[rev-vdW-DF2] one W atom on free-standing monolayer 1H-NbS2 with one S vacancy in the upper face, where it lands from above (remark: the same calculation in r2SCAN+rVV10 missed its lab check): height above the mid-plane of the sheet = 1.85 Å
[ωB97X-D3(BJ)] gaseous CF, name: carbon monofluoride: Hirshfeld charge of the carbon atom = 0.00 e, Hirshfeld charge of the fluorine atom = 0.00 e, C Hirshfeld spin population = 0.86, F Hirshfeld spin population = 0.14
[r2SCAN ΔSCF on r2SCAN+rVV10 geometries] Si(111) slab with every first-layer Si singly terminated by H, C atom (in C9H24HfN3; bonded to 2 H, N and C; one of 3 alike) of the adsorbed product of the step Si-H* + Hf(NEtMe)4 → Si-Hf(NEtMe)3* + HNEtMe, adsorbed at a surface density of 0.87 × 10¹⁴ per cm² (remark: not checked against measurements; the product may have lower forms): C 1s CLS relative to C bonded to 2 H, one N and one C in an isolated Hf(NEtMe)4 molecule = 0.06 eV, initial-state part of the C 1s shift (relative to C bonded to 2 H, N and C in gaseous Hf(NEtMe)4) = 1.10 eV, final-state (screening) part of the C 1s shift (relative to C bonded to 2 H, N and C in gaseous Hf(NEtMe)4) = -1.04 eV
[ωB97M-V//ωB97X-D3(BJ)] fragmentation of gaseous WH₂F₃⁺ to WHF₃⁺ and a neutral H atom (remark: not checked against measurements): 0 K dissociation energy = 2.10 eV
[scalar-relativistic LDA] single gas-phase pair of neutral Rb and I atoms, zero of energy at infinitely separated atoms, lowest electronic state obtained (remark: not checked against measurements): interatomic potential energy U(r) at r = 0.3 Å = 11375.3 eV, interatomic potential energy U(r) at r = 0.35 Å = 7786.1 eV, interatomic potential energy U(r) at r = 0.4 Å = 5368.5 eV, interatomic potential energy U(r) at r = 0.45 Å = 3814.2 eV, interatomic potential energy U(r) at r = 0.5 Å = 2811.5 eV, interatomic potential energy U(r) at r = 0.6 Å = 1636.5 eV
[LAK on r2SCAN geometries] amorphous InGaZnO4, Zn atom (with a share of the trapped electrons; neighbours O at 1.92, 1.96 and 2.01 Å; nearest metal In at 2.63 Å; 2.15 Å from the defect) at an O vacancy holding one H (charge -1; as H on metal; the missing O was bonded to 2 In and 1 Zn; nearest metals In at 1.9 Å, Zn at 2.2 Å, In at 2.2 Å, Ga at 3.3 Å and Ga at 3.6 Å) (remark: such values missed their lab check; a learned potential made the glass; it may ionize in a larger cell; metals trap two of the electrons, and in HSE06 such forms are almost never as stable as charge +1; includes a lasting rearrangement of the glass): QCC C_Q for Zn-67 = -16.2 MHz, electric field gradient asymmetry parameter = 0.60
[harmonic transition-state theory on optB88-vdW//rev-vdW-DF2] the reaction Ru(chd)(CO)3* → Ru(cyclo[CH2CHCHCHCHCH])(CO)3* + H* on Ru(10-11), chd: 1,3-cyclohexadiene (remark: the same calculation in rev-vdW-DF2 missed its lab check on barriers): base-10 logarithm of the forward reaction rate constant in s⁻¹ at 200 °C = 10.3, base-10 logarithm of the forward reaction rate constant in s⁻¹ at 300 °C = 10.8, base-10 logarithm of the forward reaction rate constant in s⁻¹ at 400 °C = 11.1, log10 k_b (s⁻¹ per site, unit coverages) at 300 °C = 5.9, log10 of the reaction probability per gas-surface collision at 300 °C = 0.0
[r2SCAN-D4//ωB97X-D3(BJ)] gas-phase dissociative ionization e⁻ + Mo(MeCp)(CO) → Mo(MeCp)⁺ + CO + 2 e⁻ (remark: not checked against measurements; a ground state's spin is unsure): 0 K thermochemical limit for the reaction = 8.17 eV
[RPBE//rev-vdW-DF2] TiBr₄ surface species on C54-TiSi₂(131) with Si and Ti in the outermost layer (axis lengths a < b < c) (remark: the same calculation in rev-vdW-DF2 missed its lab check; some starts fell apart, so it may be short-lived): E_ads (negative if bound) = -1.71 eV, formation energy referenced to solid Ti and gas-phase HBr and H₂ = -6.47 eV
[LDA] perovskite-type SrTiO₃/LaAlO₃ superlattice with (111) interfaces, 3 and 1 cation planes in turn, stress-free, space group P1, pseudocubic axes a ≤ b ≤ c, single domain at 0 K and fixed strain (remark: the same calculation in r2SCAN+rVV10 missed its lab check; the cell is polar, so this may be a frozen ferroelectric's response; omits the quantum motion that keeps real SrTiO3 non-polar): ε_r (E ⊥ layers, between ±1 MV/cm) = 64.1, polarization induced by 1 MV/cm (normal to the layers, in the stiffer sense) = 5.55 μC/cm², energy density stored at 1 MV/cm (normal to the layers, in the stiffer sense) = 2.76 J/cm³, polarization induced by 1 MV/cm (normal to the layers, in the softer sense) = 5.63 μC/cm², energy density stored at 1 MV/cm (normal to the layers, in the softer sense) = 2.82 J/cm³
[harmonic transition-state theory on rev-vdW-DF2] surface-mediated loss of the CF₃C(O)CC(CF₃)O ligand, Cu(CF₃C(O)CC(CF₃)O)* → Cu* + CF₃C(O)CC(CF₃)O*, on Al-terminated θ-CuAl₂(001) (remark: this method missed its lab check on barriers; the surface itself rearranges): log10 k_b (s⁻¹ per site, unit coverages) at 300 °C = 6.0
[r2SCAN] m-HfO₂, defect pair of a C substitutional on O and a Nb substitutional on Hf, charge -1, at a 4-fold site of O, C1 symmetry, local vibrational mode: the only one, mainly a stretch of Nb-C (remark: its lab check passed, but had no case like this): harmonic frequency = 916 cm⁻¹, harmonic vibrational wavenumber after ¹²C → ¹³C isotopic substitution of the defect's C = 887 cm⁻¹
[r2SCAN+rVV10] organosilicate glass (SiCOH) with CH3/Si = 2/3 (Si₂₇C₁₈O₄₅H₅₄ model), reaction Si-CH3 + H2O → Si-OH + CH4 of one molecule with one Si-CH3 bond, at one 1.84 Å bond picked for a low product, with the attacked Si bonded to 3 O and 1 C, and the leaving C to 3 H and 1 Si at angles of 107°, 112° and 113° to the bond, with the molecule beside it, before it reacts (remark: the glass is a bond-switching model): q_Bader(attacked Si) = 3.15 e, partial charge (Bader) on the leaving C = -0.78 e, Bader charge on the O atom of the molecule = -1.23 e, QTAIM charge of the transferred H atom = 0.62 e
[r2SCAN+rVV10] NiAl(110) with 1.1 F per nm² on its terrace, etch step *NiF + *F → NiF2(g) (the Ni is an adatom, and takes F from the terrace), 0.92 nm^2 surface supercell (remark: the saddle may be that of another motion): Bader charge of the reacting Al at the TS = 1.99 e, Bader charge of the reacting Ni at the TS = 0.11 e, Bader charge of the reacting F at the TS = -0.90 e
[r2SCAN-D4/SMD//B3LYP-D4] neutral hydrolysis of the Zr–N bond of Zr(OH)₃-NHZr(OH)₃ (a model cluster for the oxidized zirconium nitride surface) in water, microsolvated by 3 additional waters, hydrolysis in pure water (remark: this method missed its lab check; no saddle was found, so a constrained structure stands in for it; includes the metal's uptake of water; the metal may hold too few waters; forms with a further bridge, which can be much lower, were left out): free energy change from the separate reactants to the Zr-N bond-breaking transition state at 25 °C = -89.0 kJ mol⁻¹
[PBE0-D3(BJ)//ωB97X-D3(BJ)] removal of one bromine atom from an isolated InOBr molecule to leave InO (remark: not checked against measurements): BDE(0 K) = 2.68 eV
[transition-state theory on rev-vdW-DF2//r2SCAN+rVV10] amorphous Al₂O₃ surface bearing 7.2 OH groups per nm², reaction O-[C3H9Si]* + Hf(NMe2)4 → O-Hf(NMe2)3* + [C3H9Si]NMe2 (Hf(NMe2)4 = tetrakis(dimethylamido)hafnium) at a full inhibitor layer of (dimethylamino)trimethylsilane (bound by SiMe3(NMe2) + H* → SiC3H9* + C2H7N; 2.7 per nm²), less one molecule per cell,, at a gas pressure of 10 Pa, in a 1.11 nm² simulation cell (remark: not checked against measurements; one patch of a glass that a learned potential made; the slab has a lower form; with estimated vibrations): log10 of the net rate per site in s⁻¹ at 150 °C, ignoring competing reactions = -12.7, log10 of the net rate per site in s⁻¹ at 250 °C, ignoring competing reactions = -11.5, log10 of the net rate per site in s⁻¹ at 350 °C, ignoring competing reactions = -10.7
[LAK + Boltzmann transport with a constant mean free path] TaRuP (Pnma, no. 62), r²SCAN geometry, b < a < c setting (remark: the same calculation in r2SCAN missed its lab check; a component's sign depends on the scattering that is assumed; so anisotropic that a polycrystal's value can lie far from the mean): low-field ordinary Hall constant at 295 K for a field applied along the a direction (positive if hole-like) = 9.04 ×10⁻¹⁰ m³/C, low-field ordinary Hall constant at 295 K for a field applied along the b direction (positive if hole-like) = -2.29 ×10⁻¹⁰ m³/C, 295 K low-field ordinary Hall coefficient (B along c, electrons negative, holes positive) = -9.77 ×10⁻¹⁰ m³/C, direction-averaged ordinary low-field Hall coefficient R_H at 295 K (negative for electrons) = -1.00 ×10⁻¹⁰ m³/C
[PBEsol on HSE06 geometries] wurtzite AlN, defect pair of a B substitutional on Al and an Al vacancy defect, charge 0, spin 3/2, about C1 symmetry, nucleus: Al with 4 N at 1.86 to 1.91 Å, 5.28 Å from the atom with the most spin (remark: the isotropic part lacks core polarization): ²⁷Al isotropic hyperfine coupling constant = -7.26 MHz, axial part b of the aluminum-27 hyperfine interaction (A∥ = A_iso + 2b) = 0.30 MHz
[LDA] Ni-substituted Pbca Hf₀.₅Zr₀.₅O₂ (antipolar orthorhombic), Ni/(all cations) = 6.25%, compensating O vacancy site fraction = 3.12%, zero stress, one Hf₁₅Zr₁₅Ni₂O₆₂ special quasirandom structure (SQS) (remark: not checked against measurements): shortest pseudocubic lattice parameter = 4.957 Å, intermediate-length cell edge in the pseudocubic setting = 5.030 Å, longest pseudocubic lattice constant = 5.171 Å
[r2SCAN] additional sodium atom in the amorphous Si₄O₅N₂ matrix, q = +1 e, averaged over the simulation cells (remark: a learned potential made the glass): Bader charge of sodium (Na) at the beginning of the diffusion hop = 0.93 e, net magnetic moment (spin) before the hop = 0 μ_B, nearest-neighbour distance of Na in the initial state of migration = 2.49 Å, distortion energy of the amorphous matrix in the initial state of migration = 0.27 eV
[B2GP-PLYP-D3(BJ)//ωB97X-D3(BJ)] gaseous MoCp2(NH2)2, name: diamidobis(cyclopentadienyl)molybdenum (remark: not checked against measurements; a ground state's spin is unsure): adiabatic EA = 0.23 eV, VDE of the anion = 1.07 eV
[LDA] rutile TiO₂/GeO₂ (110) superlattice, 2 and 1 cation planes in turn, stress-free, space group Cmmm, the ideal rutile cell's axes a ≤ b (remark: the same calculation in PBEsol on the r2SCAN+rVV10 structure missed its lab check): high-frequency dielectric constant along a = 6.20, ion-clamped dielectric constant along b = 6.20, ε_∞ along c = 7.47
[HSE06] As dangling bond (backed by one As, one Ga and one In) with added F near the interface of Al2O3 on As-terminated In0.5Ga0.5As(001), 1.3 Å inside In₀.₅Ga₀.₅As from interface 2, where its bottom As-terminated (001) surface meets Al₂O₃ (remark: one site in one model; the site was built around H, so may be tight; a lower structure may be missing; the passivant doesn't stay bonded at the defect; the defect moves or rebonds away from this site; not checked against measurements): binding energy (positive if bound) relative to interstitial F 8.6 Å into the In0.5Ga0.5As (Fermi level at the VBM of In0.5Ga0.5As) = 1.26 eV, binding energy (positive if bound) relative to interstitial F 8.6 Å into the In0.5Ga0.5As (Fermi level at mid-gap of In0.5Ga0.5As) = 1.13 eV, binding energy (positive if bound) relative to interstitial F 8.6 Å into the In0.5Ga0.5As (Fermi level at the CBM of In0.5Ga0.5As) = 1.12 eV
[rev-vdW-DF2] dissociation of adsorbed CH₃CH(CH₃)NCHCNC(CH₃)CH₃ into adsorbed CH₃CH(CH₃)NCHCNC(CH₂)CH₃ and H on Ni(111): breaking C-H bond distance at the TS = 1.42 Å, imaginary frequency of the transition state (magnitude, rigid slab) = 737 cm⁻¹, net atomic Bader charges summed over the adsorbate in the transition state = -0.81 e, zero-point vibrational energy correction to the forward reaction barrier = -0.18 eV
[r2SCAN] ZB GaAs, defect pair of a N substitutional on As and a Si substitutional on As, in the q = -1 charge state: atoms-in-molecules (AIM) charge of one gallium atom 1.1 Å from the defect's center = 0.68 e, mean Bader charge on 2 Ga atoms at 2.8 Å from the defect centre = 0.87 e, mean Bader charge on 2 Ga atoms at 3.1 Å from the defect centre = 0.48 e, mean Bader charge on 4 As atoms at 3.4 Å from the defect centre = -0.68 e, atoms-in-molecules (AIM) charge of one gallium atom 3.8 Å from the defect's center = 0.88 e, net Bader charge of one gallium atom located 4.2 Å from the center of the defect, for the lower-valued of 2 kinds of site there = 0.50 e
[optB88-vdW//rev-vdW-DF2] the reaction CH2CO* → CH2C* + O* on Pt(111) (remark: the same calculation in rev-vdW-DF2 missed its lab check): reaction barrier measured from the adsorbed reactant = 2.29 eV, TS energy vs. gas-phase reactant = 0.47 eV
[ωB97M-V/C-PCM//B3LYP-D4] cleavage of the Ga–O bond of the gallium silicate cluster model Ga(OH)₂(H₂O)-OSi(OH)₃ by HF₂⁻ in water, microsolvated by 3 extra waters, 1 mol/L etchant, metal binds the entering ligand first (remark: this method missed its lab check; the metal has fewer neighbors than in many solids, so may react far more easily than its film; the metal may hold too few waters; ωB97M-V's barriers on metals are below measured ones; forms with a further bridge, which can be much lower, were left out): Gibbs free energy barrier at 25 °C (largest rise from the reactants or any preceding minimum) = 36.5 kJ mol⁻¹, log10 of the per-bond transition state theory rate in s⁻¹ at 25 °C in 1 M etchant = 6.4
[LAK] oxygen vacancy in an O-excess (5.6 nm⁻²) stack of monoclinic HfO₂(010) between Mo(110) electrodes, 3-fold Hf-coordinated site in m-HfO₂, 7.3 Å from the electrode's outermost plane at interface 2, 9.4×10¹³ cm⁻² (remark: one site in one model; not checked against measurements): formation energy at the Fermi energy of the electrode, using the O₂ molecule as the chemical potential reference = 6.73 eV, ΔE_scav for O from this site to an interstitial position in the bulk-like part of the electrode (< 0 favourable) = 6.07 eV, energy change on moving this site's O atom to the closer interface (negative if energetically favorable) = 2.93 eV
[r2SCAN+rVV10] 7-cation-layer unsupported (100) slab of anatase TiO₂ (space group I41/amd), clean surface (remark: not checked against measurements): tensile surface stress along the 3.77 Å in-plane lattice vector (compression negative) = 2.88 N/m, surface stress σ_s perpendicular to the 3.77 Å cell vector (negative if compressive) = 1.54 N/m, shear surface stress along the 3.77 Å cell edge (absolute value) = 0.00 N/m
[BEEF-vdW on rescaled rev-vdW-DF2 geometries] substitutional Ag at the Al site 4.9 Å below the Al/Sc-terminated Al₃Sc(111) surface (remark: the same calculation in rev-vdW-DF2 missed its lab check on pure metals): E_f(Ag_Al) with respect to solid Ag and Al = 0.45 eV
[HSE06] an O vacancy near the interface of Al2O3 on 4H-SiC(0001), 1.8 Å into the amorphous Al2O3 from interface 2, the C face, (000-1), of 4H-SiC against Al2O3, at a site bonded to 3 Al (remark: one site in one model; the glass itself may hold the carrier; includes a wider rearrangement of the stack; not converged with the cell's size; a lower structure may be missing; this method missed its lab check): ε(+2/+1) − E_VBM, 4H-SiC = 0.93 eV, ε(+2/+1) relative to the conduction band minimum of 4H-SiC, measured downward = 2.20 eV, (+2/+1) charge transition level above the a-Al₂O₃ VBM = 3.21 eV, thermodynamic transition level (+2/+1), energy below the conduction band minimum of amorphous Al₂O₃ = 2.22 eV